Simulation summary

## PbCd₅Sn₄Se₂Te₈ [#38]
r2SCAN results
atomic volume: 30 Å3/atom

## CdK₂Cs₂AsP [#160]
LDA results
atomic volume: 38 Å3/atom

## Sn₄AuNi [#123], neutral interstitial C, 24-atom cell, from the pure elements
r2SCAN+rVV10 results
E_f: 3.3 eV

## In₂CaSr₂As₄ [#2]
HSE06 results
calculated widest band gap in the vicinity of the Fermi level: 0.754 eV
calculated HOMO-LUMO gap: 0.754 eV